Calculated properties

Formula, Case, Theory, Remark, Result
the aqueous reaction SiF3(NHBH2) + H3PO4 → BH2(NH2) + SiF3(OP(O)(OH)2), "undissociated molecules at 1 mol/L in pure water, no explicit solvent", LC-ωPBE-D3(BJ)/SMD//B3LYP-D4, checked against only a few measurements, reaction free energy at 25 °C -30.2 kJ/mol
process H2O2 + Al(OH)2(NH2)(H2O) → Al(OH)2(ONH2)(H2O) + H2O in the aqueous phase, "undissociated species, c = 1 mol/L, pure H2O as implicit solvent only", PBE0-D3(BJ)/SMD//B3LYP-D4, checked against only a few measurements, reaction free energy at 25 °C -93.1 kJ/mol
reaction H2O2 + Si(OH)3(SiH(SiH3)2) ⟶ H2O + Si(OH)3(OSiH(SiH3)2) (aqueous), "undissociated species, c = 1 mol/L, pure H2O as implicit solvent only", DLPNO-CCSD(T)/CBS//B3LYP-D4 plus ωB97M-V/SMD solvation, checked against only a few measurements, reaction free energy at 25 °C -529.1 kJ/mol
the aqueous reaction S(O)2(OH)(OOH) + SiH2(GeH3)2 → H2SO4 + SiH(OH)(GeH3)2, "undissociated molecules at 1 mol/L in pure water, no explicit solvent", r²SCAN-D4/SMD//B3LYP-D4, checked against only a few measurements, reaction free energy at 25 °C -412.7 kJ/mol
the aqueous reaction HF + H5FO9Si6 (SMILES F[Si]12O[SiH]3O[SiH]4O[SiH](O3)O[SiH](O[SiH](O4)O1)O2) → H6F2O9Si6 (SMILES O[SiH]1O[SiH]2O[SiH](O1)O[SiH]1O[SiH](O2)O[Si](F)(F)O1), "undissociated molecules at 1 mol/L in pure water, no explicit solvent", ωB97M-V/SMD//B3LYP-D4, checked against only a few measurements; the continuum hydrates HF too weakly, reaction free energy at 25 °C -12.4 kJ/mol; Eel(products) − Eel(reactants) -41.8 kJ/mol
the aqueous reaction S(O)2(OH)(OOH) + SiH(GeH3)3 → H2SO4 + SiH(GeH3)2(OGeH3), "undissociated molecules at 1 mol/L in pure water, no explicit solvent", PBE0-D3(BJ)/SMD//B3LYP-D4, checked against only a few measurements, reaction free energy at 25 °C -408.7 kJ/mol
conversion of H2O2 + Ta(O)(OH)2(NHTa(O)(OH)2) to Ta(O)(OH)2(NH2) + Ta(O)(OH)2(OOH) in water, "undissociated species, c = 1 mol/L, pure H2O as implicit solvent only", ωB97M-V/C-PCM//B3LYP-D4, checked against only a few measurements, reaction free energy at 25 °C -33.6 kJ/mol
process H2O2 + SiF2(OH)(CH2SiH3) → H2O + SiF2(OH)(OCH2SiH3) in the aqueous phase, "undissociated species, c = 1 mol/L, pure H2O as implicit solvent only", ωB97M-V/SMD//B3LYP-D4, checked against only a few measurements, reaction free energy at 25 °C -296.0 kJ/mol; Eel(products) − Eel(reactants) -311.8 kJ/mol
process NH2OH + SiH(OH)3 → Si(OH)3(ONH2) + H2 in the aqueous phase, "undissociated species, c = 1 mol/L, pure H2O as implicit solvent only", ωB97M-V/C-PCM//B3LYP-D4, checked against only a few measurements, reaction free energy at 25 °C -78.8 kJ/mol
the aqueous reaction H3PO4 + In(OH)2(OInF2(H2O))(H2O) → P(O)(OH)2(OInF2(H2O)) + In(OH)3(H2O), "undissociated molecules at 1 mol/L in pure water, no explicit solvent", ωB97M-V/SMD//B3LYP-D4, checked against only a few measurements, reaction free energy at 25 °C 4.5 kJ/mol; Eel(products) − Eel(reactants) 9.4 kJ/mol
the aqueous reaction H3PO4 + Si(OH)(GeH3)3 → H2O + Si(GeH3)3(OP(O)(OH)2), "undissociated molecules at 1 mol/L in pure water, no explicit solvent", DLPNO-CCSD(T)/CBS//B3LYP-D4 plus ωB97M-V/SMD solvation, checked against only a few measurements, reaction free energy at 25 °C 0.3 kJ/mol
the aqueous reaction H2O2 + Si(OH)3(OSiF2(OH)) → SiF2(OH)(OOH) + Si(OH)4, "undissociated molecules at 1 mol/L in pure water, no explicit solvent", PBE0-D3(BJ)/SMD//B3LYP-D4, checked against only a few measurements, reaction free energy at 25 °C 34.4 kJ/mol
process HOCl + GeH(SiH3)3 → HCl + Ge(OH)(SiH3)3 in the aqueous phase, "undissociated species, c = 1 mol/L, pure H2O as implicit solvent only", PBE0-D3(BJ)/SMD//B3LYP-D4, checked against only a few measurements, reaction free energy at 25 °C -252.4 kJ/mol
process S(O)2(OH)(OOH) + Si(SiH3)4 → H2SO4 + Si(SiH3)3(OSiH3) in the aqueous phase, "undissociated species, c = 1 mol/L, pure H2O as implicit solvent only", r²SCAN-D4/SMD//B3LYP-D4, checked against only a few measurements, reaction free energy at 25 °C -466.2 kJ/mol
conversion of HCl + Si(OH)3(OSc(OH)2(H2O)) to Si(OH)4 + ScCl(OH)2(H2O) in water, "undissociated species, c = 1 mol/L, pure H2O as implicit solvent only", ωB97M-V/SMD//B3LYP-D4, checked against only a few measurements, reaction free energy at 25 °C -52.0 kJ/mol; Eel(products) − Eel(reactants) -41.4 kJ/mol
the aqueous reaction SiH3(NH2) + H2O2 → SiH2(OH)(NH2) + H2O, "undissociated molecules at 1 mol/L in pure water, no explicit solvent", PBE0-D3(BJ)/SMD//B3LYP-D4, checked against only a few measurements, reaction free energy at 25 °C -432.8 kJ/mol